First-principles data

At the PBEsol level, SrCaMg4Sb4 [C2/m] shows a mean distance from Ca to its 6 nearest neighbours of 3.275 Å and a mean distance from Sr to its 6 nearest neighbours of 3.312 Å.